{"compound": "N on O's site in amorphous InGaZnO4 of low density (4.75 g/cm³)", "system": "at an O site originally bonded to Ga at 1.84 Å, Ga at 2.02 Å, In at 2.25 Å, Zn at 2.35 Å", "method": "DFT-r2SCAN", "remark": "a learned potential made the glass; not checked against measurements, and a related check on crystals missed; one site in one model", "transition level (+/−) above Ev [eV]": 0.72}
{"compound": "3C-CSi", "space_group": "F-43m, No. 216", "system": "substitutional barium on the carbon site", "method": "r²SCAN with HSE06 band edges", "double donor level (2+/+) above Ev [eV]": 1.71, "double donor level (2+/+) below Ec [eV]": 0.52}
{"compound": "monoclinic HfO2", "space_group": "P21/c", "system": "N on O's site, on the 4e site with 3 Hf + 1 O neighbours at a mean 2.19 Å", "method": "r²SCAN with HSE06 band edges", "remark": "an unsure finite-size correction; a charge may not be stable; the host's gap may be too narrow; this method missed its lab check", "transition level (4+/3+) above Ev [eV]": 1.03, "transition level (4+/3+) below Ec [eV]": 4.65}
{"compound": "α-Ga2O3", "system": "lithium in an interstitial position", "method": "DD-RSH-CAM + a hydrogenic model with r²SCAN's band mass", "remark": "a lower state may be missing; the host's gap may be too wide; this method missed its lab check", "donor level (+/0) above Ev [eV]": 5.87, "donor level (+/0) below Ec [eV]": 0.02}